r2SCAN+rVV10 run on Cu5Sn4Bi2 (P-3m1) finished: magnetic moment = 0.00 μB per atom
r2SCAN+U run on Zn2Ti3O8 (P4332) finished: magnetic moment = 0.00 μB per atom
r²SCAN run on Al1 Nd2 Rh2 (#64) (remark: 4f moments left out) finished: magnetic moment = 0.00 μB per atom
HSEsol run on Sn16OTe15 (Im-3m) finished: magnetic moment = 0.00 μB per atom
r²SCAN run on N12 Na3 Ta8 (#162) (remark: the magnetic order is undecided) finished: magnetic moment = 0.04 μB per atom
r²SCAN run on ordered Cs0.5Na0.5Ca3SiAs (#10) finished: magnetic moment = 0.00 μB per atom
r²SCAN run on alpha-ferric oxide (#167) finished: magnetic moment = 0.00 μB per atom; vs expt.: saturation moment per atom 0.002 μB (α (hematite), in a saturating field, along perpendicular to [111], weak ferromagnetic moment of canted antiferromagnet)
r2SCANh run on Al2 Cu1 Li1 S4 (#82) finished: magnetic moment = 0.00 μB per atom
r2SCAN+rVV10 run on B1 Cs1 S4 (#130) finished: magnetic moment = 0.00 μB per atom
PBEsol run on Ge2 La2 Rh1 Ru1 (#115) finished: magnetic moment = 0.00 μB per atom
r2SCAN+rVV10 run on NaAgAl2O4 (P-3m1) finished: magnetic moment = 0.00 μB per atom
r²SCAN run on Ac5 Si3 (#140) finished: magnetic moment = 0.00 μB per atom
r²SCAN run on B1 Pt2 (#205) finished: magnetic moment = 0.00 μB per atom
r²SCAN run on Ir1 Os1 Y1 (#74) finished: magnetic moment = 0.00 μB per atom
r²SCAN run on Cu2 Mo1 Na1 Ni4 (#119) finished: magnetic moment = 0.00 μB per atom
r2SCAN+U run on As2 Fe1 Na1 O7 (#14) finished: magnetic moment = 0.00 μB per atom
r2SCAN+rVV10 run on Ga8 Nb8 Sb7 Ti1 (#99) (remark: the magnetic order is undecided) finished: magnetic moment = 0.00 μB per atom
r²SCAN run on Li10Mg3Zn7N10 (Pmn21) finished: magnetic moment = 0.00 μB per atom
r2SCAN+rVV10 run on ordered Mg0.2Cd0.8O (#166) finished: magnetic moment = 0.00 μB per atom
PBEsol run on CsSr3Pd8Ge2As6 (P4/mmm) finished: magnetic moment = 0.00 μB per atom
HSE06 run on Al3 Hf2 La2 Na1 O12 (#142) finished: magnetic moment = 0.00 μB per atom
r²SCAN run on Al2 Fe1 Ir1 (#225) finished: magnetic moment = 0.03 μB per atom
r2SCAN+rVV10 run on Cs1 O3 Sb1 (#148) finished: magnetic moment = 0.00 μB per atom
r²SCAN run on Bi7Ta3O18 (P1) finished: magnetic moment = 0.00 μB per atom